Simulation summary

ordered CsO4I0.5Br0.5 (No. 119)
functional: MACE-MPA-0 (machine-learned potential)
formation enthalpy: -0.8 eV per atom

NbVSe4 (No. 12)
functional: r2SCAN+D3(BJ)
formation enthalpy: -0.9 eV per atom

In3GaTe3Se (Pm)
functional: r2SCAN+D3(BJ)
formation enthalpy: -0.5 eV per atom

Ta4OsRu3 (C2)
functional: rMS-RPBEl
remark: doubtful: it includes the strain energy of another functional's geometry
formation enthalpy: -0.2 eV per atom